DFT results

Task: estimate the revTPSS result for ZrTiIr6 (Fm-3m) (-0.8% uniaxial strain along [001]).
Answer: theoretical band gap 0.00 eV